First-principles data

Task: estimate the r²SCAN result for Fe3CoB3 (Cmcm).
Answer: ρ_calc 7.17 g/cc, decomposition energy ΔEd (compound minus competing phases) 91 meV/atom, cohesive energy Ec 5.50 eV/atom and density of states at the Fermi level 0.53 per eV per atom

Q: What does r²SCAN give for YHf₃N₅ (R3, No. 146)?
A: The magnetic moment per atom is 0.0 μ_B/atom.

Task: estimate the r2SCAN+U result for MnFeVO₅ (Pnma, No. 62).
Answer: volume per atom 13 Å³/atom

Task: estimate the r²SCAN result for Ga₂NbO₅ (P1, No. 1).
Answer: magnetic moment per atom 0.0 μ_B/atom

Task: estimate the r²SCAN result for CsCl-type CsAu (Pm3̄m, No. 221).
Answer: ρ_calc 7.02 g/cc, decomposition energy ΔEd (compound minus competing phases) -26 meV/atom and cohesive energy Ec 2.41 eV/atom
Experiment gives it a density of 7.065 g/cm³ (CsCl type).

Q: What does HSE give for ScAlO3 perovskite (Pnma)?
A: The calculated minimum direct band gap is 6.74 eV.

Task: estimate the r2SCANh result for BaBi₂O₆ (Pmma, No. 51).
Answer: magnetic moment per atom 0.0 μ_B/atom

Q: What does r²SCAN give for CoNi₃Be₄ (Im3̄m, No. 229)?
A: The ρ_calc is 6.55 g/cc, the decomposition energy ΔEd (compound minus competing phases) is -7 meV/atom, the cohesive energy Ec is 4.67 eV/atom and the density of states at the Fermi level is 0.14 per eV per atom.

Task: estimate the r²SCAN result for Ca₃Ga₃As₄ (P2₁/m, No. 11).
Answer: E_f -0.9 eV/atom

Q: What does r²SCAN give for CuAl₃O₅ (C2/m, No. 12)?
A: The E_f is -2.8 eV/atom.

Task: estimate the PBEsol+DMFT at 600 K with J = 0.4 eV and a fixed double counting result for NbFeSn (F4̄3m, No. 216) (j: 0.4, double counting: fixed, bands: pbesol, kelvin: 600).
Answer: magnetic-ion character at the poorer band edge in DMFT, set to 0 if gapless or if a wide band determines the gap 0.00 %

Q: What does diffusion Monte Carlo on cohesion (with LDA's fixed nodes) give for CuSbTeSe (P3m1, No. 156)?
A: The diffusion Monte Carlo cohesive energy is 2.86 eV/atom.

Q: What does r²SCAN give for Ni3Ga2Ge (Pnma)?
A: The magnetic moment per atom is 0.0 μ_B/atom.

Q: What does r2SCAN+rVV10 give for AuInS₂ (Iba2, No. 45)?
A: The magnetic moment per atom is 0.0 μ_B/atom.

Q: What does SCAN give for Mn₇Os₂Ir₂Ga (I4̄m2, No. 119)?
A: The maximum local moment m_max is 3.68 Bohr magnetons, the volume magnetization μ0M is 0.20 T, the abs((N_↑ − N_↓)/(N_↑ + N_↓)) at EF is 18 % and the E(lowest non-FM order) − E(FM) is -461 meV per magnetic atom.

Task: estimate the HSE result for CaB2O4 (P63).
Answer: calculated minimum direct band gap 7.84 eV

Q: What does r2SCAN+U+rVV10 give for zinc-blende CoO (F4̄3m, No. 216)?
A: The magnetic moment per atom is 0.0 μ_B/atom.

Q: What does r2SCAN+rVV10 give for Sr₂Sc₂O₅ (P2₁/c, No. 14)?
A: The calculated minimum direct band gap is 4.71 eV.

Task: estimate the r2SCAN+rVV10 result for TaO₂(NO₃) (Cmme, No. 67).
Answer: volume per atom 17 Å³/atom

Task: estimate the HSE06 with spin-orbit coupling result for Pd3Sc2S6 (Im-3m).
Answer: minimum direct gap minus fundamental gap from HSE06 with spin-orbit coupling 0.00 eV and HSE06 band gap reduction due to spin-orbit coupling 0.08 eV

Q: What does r2SCAN+rVV10 give for Ag₂AlIO₆ (Fm3̄m, No. 225)?
A: The volume per atom is 11 Å³/atom.

Q: What does r2SCAN+rVV10 give for CuAuSe (I4₁/a, No. 88)?
A: The E_f is 0.2 eV/atom.

Task: estimate the r²SCAN result for Cs₂AuBi(100) (Cmcm, No. 63).
Answer: valence band maximum below the vacuum level 1.6 eV

Q: What does r²SCAN give for the (100) surface of Ti5Fe6Ga (Cmmm) (no spin)?
A: The E_surf is 2.9 J/m².